Computed values

crystal  space group  method  5d-projected electron count per Hf site in the occupied bands  mean energy of the filled hafnium 5d states measured from the Fermi level [eV]  3d-projected electron count per Zn site in the occupied bands  mean energy of the filled zinc 3d states measured from the Fermi level [eV]  4s-projected electron count per Ge site in the occupied bands  mean energy of the filled germanium 4s states measured from the Fermi level [eV]
Hf2ZnGe  P21/m, #11  DFT (r2SCAN)  3.3  -1.96  9.9  -7.50  1.3  -9.33